DFT results

Formula, Symmetry, Functional, Result
NbO2F, Cc, optB88-vdW, volume 13.5 Å³/atom
Cd5S4Se, "Imm2, No. 44", r2SCAN, lowest optical phonon at the zone centre (negative if imaginary) 36.46 cm⁻¹; mean lattice thermal conductivity at 300 K 8.622 W/(m K); mean lattice thermal conductivity at 300 K with a single isotope of each element 8.853 W/(m K)